Simulation summary

At the PBE+D3(BJ) level, an isolated sheet of TaWSe₄ (space group C2/m, monoclinic) (1-layer-thick film) shows a DOS within ~0.2 eV of EF of 0.572 states/eV per atom.